Simulation summary

formula  case  method  remark  result
unsupported 6-cation-layer HfO₂ (-111) slab cleaved from the monoclinic P21/c phase  2×1 cell, bare, doped with 2 La for Hf and 1 O vacancy per 87 Å² cell, dopants in the second cation layer  r2SCAN on r2SCAN+rVV10 geometries  the same calculation in r2SCAN+rVV10 missed its lab check  energy of segregation from the slab's innermost layers (negative when energetically favourable) -0.144 eV per La
a-InGaZnO₄ (6.9 OH/nm²)  N atom (in C11H24N3Zr; bonded to 2 C and Zr) of reacted ZrCp(NMe2)3 (turned into C11H24N3Zr (with H from the slab, on Ga and O)), coverage 0.86 per nm²  r2SCAN ΔSCF on r2SCAN+rVV10 geometries  not checked against measurements; one small patch, and a learned potential made the glass; the surface is metastable, as it has a lower form; other products may be lower  shift in N 1s binding energy from N bonded to 2 C and Zr in gas-phase ZrCp(NMe2)3 (mean over 3 atoms) 0.58 eV; initial-state part of the N 1s shift (relative to N bonded to 2 C and Zr in gaseous ZrCp(NMe2)3, a mean over 3 such atoms) 1.46 eV; final-state (screening) part of the N 1s shift (relative to N bonded to 2 C and Zr in gaseous ZrCp(NMe2)3, a mean over 3 such atoms) -0.88 eV